Compound, System, Theory, Remark, "Core-level Pd 3d5/2 binding energy (from the Fermi level, calibrated to one measured line) [eV]", Core-level Pd 3d5/2 binding-energy shift (relative to the substrate's own line) [eV]
bare Pd(111), "surface Pd atom (bonded to 9 Pd, and to C of the adsorbate; 0.1 Å above the adsorbate-free surface's top heavy atom; one of 4 alike) beside the adsorbed product of the step CoCp(CO)2 → Co(C5H5)(CO)* + CO*, coverage 0.95 per nm²", PBEsol ΔSCF on r²SCAN+rVV10 geometries, "its lab check passed, but had no case like this; may be in another magnetic state; the product may have lower forms", 335.45, 0.36